Computed values

Calculations on the (10$\bar{1}$1) Au$_{3}$Y$_{2}$Ca$_{2}$ surface (R$\bar{3}$m, #166) (8.5 Å slab) with SCAN+rVV10 yield an E$_{vac}$ − E$_{F}$ of 3.0 eV.
With HSE06, we obtain for the (0001) surface of Cu3Si (P63/mmc) (8.1 Å film) (remark: doubtful) an E$_{vac}$ − E$_{F}$ of 4.7 eV.
Calculations on the (110) Zn$_{5}$Pd surface (Amm2, #38) (4.6 Å slab) with r2SCAN yield an E$_{vac}$ − E$_{F}$ of 4.4 eV.
Calculations on the (101) surface of Ba5CaMg4 (P4/mmm) (16.7 Å film) with HSE06 yield an E$_{vac}$ − E$_{F}$ of 2.7 eV.
Calculations on a (111) film of Mn$_{3}$Sb (t ≈ 9 Å, outermost Mn atoms replaced with Rh) with PBEsol+SOC yield an E$_{vac}$ − E$_{F}$ of 4.5 eV.
Calculations on the (010) surface of BaPtNiAl5 (Imm2) (14.4 Å film) with r2SCAN yield an E$_{vac}$ − E$_{F}$ of 3.4 eV.
With HSE12, we obtain for a (111) film of TaH$_{2}$ (t ≈ 10 Å, outermost H atoms replaced with N) an E$_{vac}$ − E$_{F}$ of 5.1 eV.
Calculations on a (110) film of OsTaSb (thickness: approx. 13 Å, indexing: ordered cell) with PBEsol yield an E$_{vac}$ − E$_{F}$ of 4.4 eV.
Calculations on a (100) film of InAg (thickness: approx. 13 Å, indexing: ordered cell) with r2SCAN yield an E$_{vac}$ − E$_{F}$ of 4.1 eV.
With SOGGA, we obtain for the (101) Al$_{2}$BaSi$_{2}$ surface (I4/mmm, #139) (8.0 Å slab) an E$_{vac}$ − E$_{F}$ of 4.2 eV.
With HISS, we obtain for the (110) Al$_{4}$Co$_{2}$Ru$_{3}$Nb surface (P4mm, #99) (6.4 Å slab) an E$_{vac}$ − E$_{F}$ of 4.7 eV.
With sX-LDA, we obtain for the (11$\bar{2}$0) ScLuO$_{2}$ surface (R$\bar{3}$m, #166) (3.5 Å slab) (remark: doubtful) an E$_{vac}$ − E$_{F}$ of 2.7 eV.
With r2SCAN, we obtain for the (100) Rh$_{5}$Ge$_{2}$Si surface (Pbam, #55) (13.4 Å slab) an E$_{vac}$ − E$_{F}$ of 4.5 eV.
Calculations on the (10-10) surface of RhNi3 (P63/mmc) (8.8 Å film) with PBEsol yield an E$_{vac}$ − E$_{F}$ of 5.1 eV.
Calculations on the (100) FeCaC surface (P4/nmm, #129) (12.0 Å slab) with mBEEF yield an E$_{vac}$ − E$_{F}$ of 3.4 eV.
With HSE12s, we obtain for the (100) Au$_{5}$Hf surface (C2/m, #12) (8.8 Å slab) an E$_{vac}$ − E$_{F}$ of 4.8 eV.